First-principles data

Q: What does HSE give for Ga on Al's site next to Ge on Al's site in alpha-Al2O3 (space group R-3c) (charge 0, spin 1/2, about C3 symmetry, nucleus: O with 4 Al at 1.84 to 1.99 Å, 4.19 Å from the atom with the most spin, mean of 3 alike) (remark: this charge is never the stable one)?
A: The site-projected net spin of p character (PAW sphere) is 0.003 electrons.

Q: What does HSE give for the (Ca_Al–Ti_Al) defect complex in w-AlN (charge -1, spin 1/2, about Cs symmetry, nucleus: N with 2 Al at 1.84 Å, 1 Ti at 1.90 Å and 1 Ca at 2.26 Å, 1.9 Å from the atom with the most spin)?
A: The site-projected net spin of p character (PAW sphere) is -0.013 electrons.

Task: estimate the HSE result for the (N_O–Ta_Hf) defect complex in monoclinic HfO2 (space group P21/c, No. 14) (charge +1, spin 1/2, on the O site with 3 Hf at a mean 2.08 Å, about C1 symmetry, nucleus: O with 1 Ta at 1.94 Å and 2 Hf at 2.14 to 2.22 Å, 2.66 Å from the atom with the most spin) (remark: this charge is never the stable one).
Answer: site-projected net spin of p character (PAW sphere) 0.051 electrons